Calculated properties

According to HSE06 on r2SCAN geometries, an O atom (bonded to 1 In and 3 Zn; 3.05 Å from the defect) at an O vacancy holding one H (charge -1; as H on metal; the missing O was bonded to 2 In, 1 Ga and 1 Zn; nearest metals Ga at 2.0 Å, In at 2.2 Å, In at 2.2 Å, Zn at 2.3 Å and In at 3.4 Å) in amorphous In-Ga-Zn oxide (In:Ga:Zn = 5:1:3) (remark: such values missed their lab check; a learned potential made the glass; it may ionize in a larger cell; metals trap two of the electrons, and in HSE06 such forms are almost never as stable as charge +1) has an electric quadrupole coupling constant C_Q of the O-17 nucleus of 5.80 MHz.